Calculated properties

| formula | method | remark | Ti-N separation at the saddle point for the dissociating bond [Å] | modulus of the imaginary harmonic frequency of the transition structure on a rigid slab [cm^-1] | net Bader charge of the adsorbate at the transition state [e] | change in forward activation energy on including zero-point energy [eV] |
|---|---|---|---|---|---|---|
| the reaction Ti(CH3NCH2)(N(CH3)2)* → Ti(N(CH3)2)* + CH3NCH2* on Si/Ti-terminated Ti5Si3(0001) | rev-vdW-DF2 | the program warned about an electronic state | 4.00 | 106 | -0.50 | -0.04 |